DFT results

Q: What does hybrid DFT (HSE06) give for trigonal KBaZnF₆ (P312)?
A: The theoretical band gap is 0.7 eV.